According to DFT-LDA, Cu<sub>2</sub>O<sub>4</sub>Zn [I4<sub>1</sub>/a] has a volume per atom of 9.2 Å3/atom.
According to HSE06 hybrid DFT, AlO<sub>3</sub>Si [P-31m] (-2% uniaxial strain along [1-100]) has a calculated direct band gap of 7.212 eV, a hole conductivity effective mass (directional harmonic mean) of 0.791 m_0, an energy relative to the unstrained structure of 4.643 meV atom⁻¹ and a stress along the uniaxial loading direction (positive for tension) of -7.006 GPa.
According to HLE17, Hg3GeO4 [P1] has an energy at which optical absorption first reaches 10 per micrometre of 2.686 eV, an optical reflectance for 589 nm light of 17.54 %, a refractive index at 589 nm of 2.441, an extinction coefficient at 589 nm of 0.000, a refractive index at 193 nm of 1.683 and an extinction coefficient at 193 nm of 0.837.
According to DFT (PBEsol), CoPt<sub>3</sub> [C2/m] (spins 120° spiral) has a calculated VBM–CBM gap of 0.00 eV.
According to MEAM (force field), Co<sub>4</sub>FeMn<sub>3</sub> [Im-3m] (remark: without LO-TO splitting) has an ω<sub>max</sub>(Γ) of 307 1/cm.
At the MS2 level, NiAs-type ScTe (-1.6% uniaxial strain along [11-20]) shows a mean density of states in a window of roughly ±0.2 eV centred on E<sub>F</sub> of 0.760 states/eV per atom, an avg. Fermi velocity v<sub>F</sub> of 3.340 10⁵ m/s, an energy relative to the unstrained structure of 1.494 meV atom⁻¹ and a stress along the uniaxial loading direction (positive for tension) of -0.993 GPa.
At the r2SCAN meta-GGA level, TlPbI3 [Cmcm] (+2.4% biaxial strain in the (001) plane) shows an electron effective mass of 0.40 m_0.
At the DFT (PBEsol) level, Cu2YMnSe4 [I-42m] shows a density of 5.207 g/cm³, a mean NN distance of 2.445 Å, a lattice parameter a of 5.818 Å, a unit-cell edge length c of 11.06 Å and an average distance from the Y site to its 4 nearest neighbors of 2.731 Å.
According to DFT (PBEsol), CaHf<sub>2</sub>O<sub>6</sub>Sr [I-42m] has a hole conductivity effective mass (directional harmonic mean) of 0.941 m_0.
According to HSE06+D3(BJ), C<sub>7</sub>H<sub>8</sub>O [P2<sub>1</sub>] has a calculated VBM–CBM gap of 4.89 eV.
At the r2SCAN meta-GGA level, MgZn3Se4 [Pm] shows a total energy minus that of the Cm configuration in which 42% of pairs are unlike of -0.969 meV atom⁻¹.
According to r2SCAN meta-GGA, AlHfPt<sub>2</sub> [Fm-3m] has a density of 14.95 g/cm³, a mean NN distance of 2.780 Å, a lattice parameter a of 6.420 Å and an average distance from the Hf site to its 8 nearest neighbors of 2.780 Å.